DFT results

With LAK on r2SCAN geometries, we obtain for a Ga atom (bonded to 4 O; 3.05 Å from the defect) at an O vacancy holding two H (charge 0; as two H on metals; the missing O was bonded to 2 Ga and 1 Zn; nearest metals Ga at 1.7 Å, Zn at 1.8 Å, Ga at 2.1 Å, Ga at 3.0 Å and Ga at 3.3 Å) in amorphous Ga-Zn oxide (Ga:Zn = 2:1) (remark: such values missed their lab check; a learned potential made the glass) a quadrupole coupling C_Q of ⁷¹Ga of -21.3 MHz.
Calculations on a Ga atom (neighbours O at 1.83, 1.84 and 1.93 Å; H at 1.55 Å; nearest metal Zn at 2.97 Å; 1.55 Å from the defect) at an O vacancy holding one H (charge -1; as H on metal; the missing O was bonded to 3 Ga; nearest metals Ga at 1.6 Å, Ga at 2.1 Å, Ga at 2.2 Å, Zn at 3.2 Å and Ga at 3.6 Å) in amorphous Ga-Zn oxide (Ga:Zn = 5:1) with LAK on r2SCAN geometries (remark: such values missed their lab check; a learned potential made the glass; metals trap two of the electrons) yield a quadrupole coupling C_Q of ⁷¹Ga of -21.3 MHz and a field-gradient asymmetry η of 0.87.
With LAK on r2SCAN geometries, we obtain for a Ga atom (bonded to 4 O at 1.79 to 1.89 Å) in amorphous indium gallium oxide with an atomic In:Ga ratio of 1:2 (quenched sample no. 3, free of defects) (remark: such values missed their lab check; a learned potential made the glass) a quadrupole coupling C_Q of ⁷¹Ga of -16.6 MHz.
With LAK on r2SCAN geometries, we obtain for a Ga atom (bonded to 5 O; 2.42 Å from the defect) at interstitial H (charge +1; as a hydroxyl; nearest metals Ga at 2.4 Å, Ga at 2.4 Å, Ga at 2.6 Å, Ga at 2.7 Å and Ga at 3.4 Å) in amorphous Ga$_2$O$_3$ (remark: such values missed their lab check; a learned potential made the glass) a quadrupole coupling C_Q of ⁷¹Ga of 15.5 MHz.
With LAK on r2SCAN geometries, we obtain for a Ga atom (bonded to 5 O at 1.88 to 2.06 Å) in amorphous indium gallium oxide with an atomic In:Ga ratio of 1:5 (quenched sample no. 5, free of defects) (remark: such values missed their lab check; a learned potential made the glass) a quadrupole coupling C_Q of ⁷¹Ga of 18.7 MHz.
Calculations on a Ga atom (bonded to 4 O; 3.38 Å from the defect) at interstitial H (charge -1; as H on metal; nearest metals Ga at 1.5 Å, Ga at 2.5 Å, Ga at 2.7 Å, In at 2.9 Å and In at 3.2 Å) in amorphous In-Ga-Zn oxide (In:Ga:Zn = 2:3:1) with HSE06 on r2SCAN geometries (remark: such values missed their lab check; a learned potential made the glass; usually not the lowest form at this charge) yield a quadrupole coupling C_Q of ⁷¹Ga of 21.3 MHz.
With LAK on r2SCAN geometries, we obtain for a Ga atom (bonded to 5 O; 3.73 Å from the defect) at interstitial H (charge -1; as H on metal; nearest metals In at 1.7 Å, Ga at 1.8 Å, Ga at 2.5 Å, Zn at 3.1 Å and Ga at 3.4 Å) in amorphous In-Ga-Zn oxide (In:Ga:Zn = 1:2:1) (remark: such values missed their lab check; a learned potential made the glass; usually not the lowest form at this charge; includes a lasting rearrangement of the glass) a quadrupole coupling C_Q of ⁷¹Ga of 10.3 MHz.
Calculations on a Ga atom (bonded to 4 O; 3.79 Å from the defect) at an O vacancy holding two H (charge 0; as two H on metals; the missing O was bonded to 2 Ga and 1 Zn; nearest metals Ga at 1.8 Å, Ga at 2.1 Å, Zn at 2.1 Å, Ga at 3.5 Å and Zn at 3.7 Å) in amorphous gallium zinc oxide with an atomic Ga:Zn ratio of 1:1 with r²SCAN (remark: such values missed their lab check; a learned potential made the glass) yield a quadrupole coupling C_Q of ⁷¹Ga of 21.2 MHz and a field-gradient asymmetry η of 0.85.